Computed values

Within DFT-PBEsol, a single Ta adatom on Rh(111) under 3% of biaxial compression is found to have a nearest Rh neighbor distance at the minimum-energy binding site of 2.32 angstrom, an adsorption height at the most stable site, measured from the clean surface's topmost atom of 1.83 angstrom, a Bader charge at the most stable site of 1.04 e, a magnitude of the adatom's Hirshfeld magnetic moment (spin only) at the lowest-energy site of 0.00 μB and a hcp versus fcc hollow energy difference, hcp minus fcc of -0.149 eV.